Simulation summary

Within PBE+D3(BJ), AgInCl4 (C2/m) is found to have an electron effective mass of 0.48 m₀.
A 2D form of 6R-PbI2 (N = 2 layers) was studied in PBE+D3(BJ), where its electron effective mass equals 0.26 m₀.
Sc2GeSiO7 (Cm) was studied in DFT (PBEsol), where its electron effective mass equals 2.22 m₀.
Within DFT (PBEsol), Fe4Sb3AsS4 (P1) (remark: doubtful) is found to have an electron effective mass of 1.10 m₀.
Within DFT (PBE), YNbO4 (P21) is found to have an electron effective mass of 2.01 m₀.
Within DFT (r2SCAN), Sc5InN6 (C2/m) is found to have an electron effective mass of 0.31 m₀.
Within PBE+D3(BJ), Sr4H3F5 (P-43m) (remark: doubtful) is found to have an electron effective mass of 2.52 m₀.
ordered ZnSi0.5Ge0.5P2 (I-4) was studied in optB86b-vdW+U, where its electron effective mass equals 0.41 m₀.